[rev-vdW-DF2] C2H2 adsorbed on Ir(111) precovered with 15.5 Zn per nm², 1.03 nm² cell: shortest interfacial C–Zn bond, adsorbate C to surface Zn = 2.01 Å, C-H bond length of the adsorbed species = 1.10 Å, length of the C–C bond in the adsorbed state = 1.37 Å